DFT results

Crystal & Space group & System & Functional & Result \\
\hline
PbCd2STe2 & P3m1 & - & LDA & lowest optical phonon at the zone centre (negative if imaginary) 30.08 cm⁻¹ \\
orthorhombic Au2Nb5Ta3 & #38 & pressure: 8 GPa & N12 & volume 16.8 Å³ per atom \\
monoclinic S4Se2Ti3 & #12 & pressure: 2 GPa & BEEF-vdW & density of states within about 0.2 eV of the Fermi level 0.203 states/eV per atom \\
tetragonal NbO8Si2Y & #119 & - & HSE06 & calculated smallest direct gap 4.347 eV \\
2H-VSe2 & P63/mmc & - & HSE06+D3(BJ) & calculated band gap 0.49 eV \\
rhombohedral Al3As3In2P2 & #160 & - & HSE06 & calculated smallest direct gap 2.178 eV \\
Sr4PbTe5 & I4/m & - & MACE-MPA-0 (machine-learned potential) & elastic constant C44 15.40 GPa; highest zone-centre vibration of the computed cell 116.6 cm⁻¹; Poisson's ratio (Hill average) 0.246; longitudinal speed of sound in a polycrystal 3.495 km/s; transverse speed of sound in a polycrystal 2.028 km/s; elastic Debye temperature 200.4 K \\
cubic MnRhTe & #216 & - & r2SCAN & net moment 1.37 μB per atom \\